Calculated properties

Task: estimate the PET-MAD-S 1.6+D3(BJ) (machine-learned potential) result for a nanosheet of As₄P₃Br₃ in #8 (1 layer).
Answer: cleavage energy 0.26 J/m2

Task: estimate the GGA-PBE result for GaAlAs₂ in #1.
Answer: lattice constant a 5.747 Å, lattice constant b 7.045 Å and lattice constant c 8.140 Å

Q: What does GGA-PBEsol give for the (11-20) surface of 2H-SiC in P63mc (6.2 Å film, hydrogen-capped)?
A: The surface energy relative to the bulk and H2 molecules is 0.015 J/m².

Q: What does GGA-PBEsol give for the (11-20) surface of TaW2C3 in P-6m2 (5.9 Å film)?
A: The surface energy is 3.75 J/m2.

When Si (Fd-3m) is measured, a = 5.43 Å (298 K).
Q: What does GGA-PBEsol give for Si?
A: The lattice constant a is 5.433 Å.

Task: estimate the DFT-LDA result for the (11-20) surface of CdZnS2 in P3m1 (8.0 Å film).
Answer: electron affinity 4.45 eV

Task: estimate the GGA-PBE result for In₃NAs₂(11-20) surface in #156 (6.0 Å film).
Answer: calculated band gap 0.39 eV

Task: estimate the r²SCAN result for monoclinic Cu₂SnS₃(010) surface (5.6 Å film) (remark: doubtful: it includes the strain energy of another functional's geometry).
Answer: surface energy 0.49 J/m2

Task: estimate the PBE+D3(BJ) result for InGaAlP₃ in #156.
Answer: calculated widest gap near the Fermi level 1.180 eV and calculated gap between filled and empty levels 1.180 eV

Q: What does GGA-PBEsol give for Ti₄Co₇Ge₆ in #229 (remark: doubtful)?
A: The density of states within about 0.4 eV of the Fermi level is 0.618 states/eV per atom.

Q: What does MACE-MPA-0+D3(BJ) (machine-learned potential) give for In₂GaSe₂S in #8?
A: The volume is 27.5 Å³/atom.

Task: estimate the r²SCAN result for Ga2AlN3 in I-4m2.
Answer: static dielectric constant 9.2

Q: What does DFT-LDA give for Mg₂Sn₂SiGeO₁₀ in #8 (remark: doubtful: it includes the strain energy of another functional's geometry)?
A: The formation energy is -2.41 eV/atom.

Task: estimate the PET-OMat-S (machine-learned potential) result for a neutral Ge vacancy (site 2 of 6) in SnSi5Ge6 in P3m1 (48-atom cell, from the pure elements) (remark: doubtful: a label or description may not fit the structure that was computed).
Answer: formation energy 0.98 eV

Q: What does HSE06@PBE give for the (001) surface of RbLiF2 in C2/c (7.7 Å film)?
A: The ionization potential is 7.83 eV.

Q: What does r²SCAN give for Ca₂N(11-20) surface in #166 (5.3 Å film)?
A: The surface energy is 0.99 J/m2.

Task: estimate the GGA-PBE result for GeSc₂SeTe₃(100) surface in #44 (14.5 Å film).
Answer: surface energy 0.10 J/m2

Task: estimate the GGA-PBE result for a neutral Pd vacancy in B2 MnPd in #221 (32-atom cell).
Answer: mean outward shift of the defect site's first shell of neighbours -0.106 Å and largest shift of a host atom 0.106 Å

Task: estimate the PBE0 result for NaLiGe₂Ta₂O₁₀ in #5.
Answer: calculated band gap 5.79 eV

Task: estimate the rev-vdW-DF2 result for a nanosheet of PbSiCSn in #25 (1 layer) (remark: doubtful).
Answer: work function 4.54 eV

Task: estimate the r2SCAN+D3(BJ) result for TaWMo₂S₈ in #8.
Answer: calculated band gap 0.00 eV

Task: estimate the GGA-PBEsol result for the (100) surface of LiMnPO4 in I-4 (7.2 Å film).
Answer: magnetic moment 0.71 μB/atom

Q: What does LAK give for B₂AsSb(11-20) surface in #156 (7.1 Å film)?
A: The ionization potential is 5.15 eV.

Task: estimate the DFT-LDA result for a nanosheet of LiSbO₂ in #99 (2 layers).
Answer: calculated band gap 1.26 eV

Q: What does r²SCAN give for a nanosheet of Janus PtSSe (3 layers) (remark: doubtful)?
A: The ionization potential is 5.83 eV.

Q: What does r²SCAN give for a neutral H self-interstitial in MgC₄H₄O₄ in #5 (26-atom cell, from the pure elements) (remark: doubtful: it includes the strain energy of another functional's geometry)?
A: The formation energy is 2.19 eV.

Task: estimate the DFT-LDA result for a sheet of Sb4SSe3Te2 in Cm (2 layers) (remark: doubtful: the gap is so narrow that the bands may be inverted).
Answer: electron effective mass 0.11 m_e

Q: What does GGA-PBEsol give for Cd substituting for Sc (site 1 of 3) in Sc5GaN6 in C2/m (1 in 10)?
A: The substitution energy is 6.49 eV.

Task: estimate the GGA-PBE result for Zr₄PtZn(100) surface in #12 (21.4 Å film).
Answer: density of states within about 0.2 eV of the Fermi level 1.006 states/eV per atom

Q: What does GGA-PBE give for InBP₂ in #156?
A: The lattice constant a is 3.653 Å, the lattice constant c is 6.360 Å, the density is 4.237 g/cm³, the mean distance to the nearest neighbour is 2.142 Å and the shortest distance between two atoms is 1.959 Å.

Task: estimate the GGA-PBE result for Fe₂CoNi(110) surface in #123 (8.2 Å film).
Answer: surface energy 1.89 J/m2

Q: What does DFT-LDA give for a N substitutional on C (next to 2 Si and 2 Sn) in Sn₄Si₄C₅Ge₃ in #6 (1 in 10)?
A: The density of states within about 0.4 eV of the Fermi level is 0.140 states/eV per atom.